Computed values

## GaAs, gap: G0W0, wavelength: 589, thickness: 500
G0W0 from r²SCAN results
calculated band gap by G0W0 to which the spectrum is moved: 1.47 eV
observed: band gap 1.43 eV (sphalerite, at Γ)

## MgZnAl4O8 in R-3m, gap: G0W0, wavelength: 193, thickness: 500
G0W0 from r²SCAN results
calculated band gap by G0W0 to which the spectrum is moved: 7.62 eV

## Sr6Ti4IrNbV12O48 in P-1, gap: G0W0, wavelength: 589, thickness: 500
G0W0 from r²SCAN results
calculated band gap by G0W0 to which the spectrum is moved: 2.43 eV

## CdOHCl in P6_3mc, no. 186, gap: G0W0, wavelength: 589, thickness: 500
G0W0 from r²SCAN results
calculated band gap by G0W0 to which the spectrum is moved: 4.93 eV